SnGeAs₂ in R3m by r2SCAN+rVV10 => volume per atom 26.4 A^3/atom
Na₅C₄S₂ in Cmcm by isotropic Eliashberg theory in PBEsol => Tc (isotropic Migdal–Eliashberg) 2.1 K
GeSi₄C₅(001) surface in I4̄m2 by r2SCAN (remark: may be polar) => surface energy γ 2.58 J m⁻²
SrBeI₄ in I4₁/amd by HSE06 => calculated E_gap 4.66 eV
Ca₄Al₃CrSiBO₁₄ in P1 by r2SCAN+U (remark: without LO-TO splitting) => highest Γ-point phonon frequency 1049 cm⁻¹
KBa₄Bi₃O in I4/mcm by HSE06 => calculated E_gap 1.31 eV
Tl2SiO3 in Cmc21 by r2SCAN => bulk elastic modulus 21 GPa
Sm₂Ge₂O₇ pyrochlore by r2SCAN (remark: 4f levels left out) => calculated direct band gap 3.85 eV
Si₂CTe in P4̄2₁m by r2SCAN => net spin moment 0.00 μB/atom
Y₂Fe₃Co in R3̄m by r2SCAN => largest local moment 2.68 μ_B, magnetization 0.81 T, magnitude of the spin polarisation P at the Fermi energy 16 %, energy of the lowest non-ferromagnetic order relative to the ferromagnetic state 149 meV per magnetic atom
LaCuAsO in P4/nmm by r2SCAN => width of the transparency window above the lowest plasmon 0.56 eV, hyperbolic bandwidth 0.71 eV, C* (CIE L*C*h) 5, CIE L* 59, a* (CIE 1976 L*a*b*) -3, colour coordinate b* -3
HfNb2Cu in P4/nmm, (110) surface by r2SCAN => surface energy γ 2.03 J m⁻²
Mg6CdO7 in R-3m by HSE06 => calculated E_gap 2.85 eV
La₂O₂(O₂) in P1̄ by HSE06 => calculated E_gap 5.29 eV
ZnGa₂GeN₄ in Pmn2₁ by G₀W₀@r2SCAN (with r2SCAN's spin-orbit coupling added) => calculated lowest direct energy gap at the G0W0 level including spin–orbit interaction 3.41 eV, calculated Eg,dir − Eg (G0W0+SOC) 0.00 eV
Y₃AgCuAuTe₆ in Cm by HSE06 => calculated direct band gap 1.01 eV, mass density 6.35 g/cm3, formation energy ΔEcp relative to the most competing phases 43 meV/atom